Computed values

* hexagonal BN, substitutional Mg on the B site, at the measured lattice, charge +1, spin 1, about C3v symmetry, nucleus: B with 3 N at 1.44 Å, 3.75 Å from the atom with the most spin, mean of 6 alike: r²SCAN on HSE06 geometries (remark: in a test radical the isotropic part was over 25% off the all-electron value) isotropic ¹¹B hyperfine coupling constant 1.42 MHz, dipolar hyperfine coupling T of ¹¹B (A∥ = a_iso + 2T) 0.52 MHz
* MgO [Fm-3m], B on Mg's site next to Li on Mg's site, charge -1, spin 1/2, about Cs symmetry, nucleus: B with 3 O at 1.51 to 1.58 Å, 1 Li at 2.50 Å and 2 Mg at 2.51 Å, part of the defect and with the most spin: DD-PBE0 on HSE06 geometries isotropic ¹¹B hyperfine coupling constant 641 MHz, dipolar hyperfine coupling T of ¹¹B (A∥ = a_iso + 2T) 39.0 MHz, ¹¹B nuclear quadrupole coupling eQV_zz/h -1.57 MHz, net spin within the atom's Voronoi cell 0.669 electrons
* 3C-SiC [F-43m], Al on Si's site next to B on Si's site, 3C polytype, charge -1, spin 1/2, about Cs symmetry, nucleus: B with 4 C at 1.69 to 1.86 Å, part of the defect, 1.69 Å from the atom with the most spin: HSE06 hybrid DFT (remark: in a test radical the isotropic part was over 25% off the all-electron value) isotropic ¹¹B hyperfine coupling constant -20.8 MHz, dipolar hyperfine coupling T of ¹¹B (A∥ = a_iso + 2T) 2.24 MHz